Computed values

1. (100) Cr8N surface [P4_2/mnm, No. 136], 4.1 Å thick film: LDA (remark: doubtful: it includes the strain energy of another functional's geometry) E_surf 3.5 J m⁻²
2. (101) NiBi4 surface [P4/nbm, No. 125], 9.0 Å thick film: r²SCAN (remark: doubtful: it includes the strain energy of another functional's geometry) E_surf 0.3 J m⁻²
3. (101) BaMgAu surface [P4/nmm, No. 129], 4.0 Å thick film: r2SCAN+SOC E_surf 0.7 J m⁻²
4. (110) CoCuAl2 surface [Fm-3m, No. 225], 4.1 Å thick film: EAM (force field) E_surf 1.2 J m⁻²
5. (101) IrNi5Zn4 surface [P4/mmm, No. 123], 5.2 Å thick film: HSE (remark: doubtful: it includes the strain energy of another functional's geometry) E_surf 1.9 J m⁻²
6. Cd2Zn3Se2Te3 [Cm], (010) surface, 8.6 Å film: PBEsol+D3 (remark: doubtful: it includes the strain energy of another functional's geometry) E_surf 0.5 J m⁻²
7. (111) VRu3 surface [Pm-3m, No. 221], 6.5 Å thick film: r²SCAN E_surf 2.5 J m⁻²
8. (100) AgAl surface [C2/m, No. 12], 4.1 Å thick film: PET-MAD-S 1.6 (machine-learned potential) E_surf 1.1 J m⁻²
9. CaPtGeSi2 [I4mm], (100) surface, 6.4 Å film: MACE-MPA-0 (machine-learned potential) E_surf 0.8 J m⁻²
10. (11-20) Co2AgCu surface [R-3m, No. 166], 6.5 Å thick film: r²SCAN E_surf 1.5 J m⁻²
11. (110) Y3Cu surface [P4/mmm, No. 123], 7.3 Å thick film: GGA-PBEsol E_surf 1.1 J m⁻²
12. TbTiSi [P4/nmm], (100) surface, 4.0 Å film: MACE-MPA-0 (machine-learned potential) E_surf 1.4 J m⁻²
13. (010) YScNi2Zn surface [Imm2, No. 44], 10.4 Å thick film: r²SCAN E_surf 1.6 J m⁻²
14. Sr2HfPbO6 [P21/c], (010) surface, 5.9 Å film: SevenNet-0+D3(BJ) (machine-learned potential) E_surf 1.2 J m⁻²
15. (100) Pd5Se4 surface [P2_1/c, No. 14], 12.9 Å thick film: optB88-vdW (remark: doubtful: it includes the strain energy of another functional's geometry) E_surf 1.1 J m⁻²
16. (100) K2MgH4 surface [I4/mmm, No. 139], 10.0 Å thick film: GGA-PBEsol E_surf 0.4 J m⁻²
17. (10-10) PbSe surface [P6_3/mmc, No. 194], 7.3 Å thick film: PET-OMAD-S (machine-learned potential) E_surf 0.3 J m⁻²
18. (010) In5As2Sb3 surface [Imm2, No. 44], 11.2 Å thick film: HISS (remark: doubtful: it includes the strain energy of another functional's geometry) E_surf 0.5 J m⁻²
19. Mg2Pd5Al [Pbam], (100) surface, 5.4 Å film: PET-OMat-S (machine-learned potential) E_surf 1.4 J m⁻²
20. Ca4La [R-3m], (11-20) surface, 3.8 Å film: r²SCAN E_surf 0.7 J m⁻²
21. (110) YScAgCu surface [P4mm, No. 99], 11.9 Å thick film: r2SCAN+SOC (remark: doubtful: it includes the strain energy of another functional's geometry) E_surf 1.2 J m⁻²
22. (010) Ti4In surface [Immm, No. 71], 3.9 Å thick film: HSE (remark: doubtful: it includes the strain energy of another functional's geometry) E_surf 1.8 J m⁻²
23. (001) SrPd4In6 surface [I-42m, No. 121], 10.0 Å thick film: WC (remark: doubtful: it includes the strain energy of another functional's geometry) E_surf 1.2 J m⁻²
24. (101) Nb4VGa3 surface [I4/mcm, No. 140], 8.9 Å thick film: r²SCAN E_surf 2.3 J m⁻²